{"compound": "TlBi", "space_group": "Pm-3m", "method": "r2SCAN+rVV10", "average volume per atom [Å^3/atom]": 30.0}
{"compound": "hexagonal Re3Ti3Si2P", "space_group": "No. 189", "method": "GGA-PBE", "average volume per atom [Å^3/atom]": 14.3}